Formula	Symmetry	System	Functional	Remark	Result
intermetallic Pd₃Ni	P4/mmm	neutral Ni on the Pd site (Ni_Pd) (next to 4 Ni and 8 Pd), 32-atom cell, Pd-rich	DFT-PBEsol	-	defect formation enthalpy ΔH_f 0.15 eV
intermetallic CoCu₄	-	thin (0001)-oriented layer, about 10 Å thick ({111} on the underlying cubic axes), with Fe for the outermost Cu	LDA (VWN)	-	calculated band-gap energy 0.00 eV
ordered Sn₂SbTe₂.₅Se₁.₅	P1	-	SevenNet-0 (machine-learned potential)	doubtful: it relaxed to a cell whose proportions differ from the given one's by over 8%	formation enthalpy -0.25 eV/atom
intermetallic TiAl₇	P2/m	Ta-on-Ti substitution (Ta_Ti), 1 in 4	DFT-PBEsol	-	energy of substitution 0.42 eV
intermetallic MgHfNi₂Bi₂	Fdd2	neutral Hf self-interstitial (Hfᵢ), 24-atom cell	DFT-PBEsol	-	calculated occupied-unoccupied gap 0.000 eV
trinickel boride (100)	Cmcm	4.1 Å film	DFT (LDA)	doubtful: it includes the strain energy of another functional's geometry	surface energy per unit area 3.21 J/m²
Ca2LaIr	Pnma	(010) surface, 9.6 Å film	DFT-PBEsol	-	surface energy per unit area 0.62 J/m²
α-lead dioxide	-	-	PBEsol+D3(BJ)	-	calculated occupied-unoccupied gap 0.000 eV
NiPS (110)	P2₁/c	7.7 Å film	DFT (r2SCAN)	-	WF 5.20 eV
lithium cerium nitride (Li₂CeN₂)	P3̄m1	(101̄1) surface, 5.4 Å film	N12	-	ionisation energy 2.97 eV
V3Ru5	Pbam	Fe substituting for V (8-fold site), 1 in 12	DFT (r2SCAN)	-	lattice parameter along the a axis 5.210 angstrom; b-axis lattice constant 10.05 angstrom; unit cell dimension c 4.098 angstrom; ⟨d⟩ from the doped site to its 8 NNs 2.510 angstrom; relative change in volume per atom -0.273 %
Zn2SSe	Pm	neutral Se-on-S antisite (site 3 of 4), 32-atom cell, from the pure elements	PET-OMat-S+D3(BJ) (machine-learned potential)	-	defect formation enthalpy ΔH_f 0.45 eV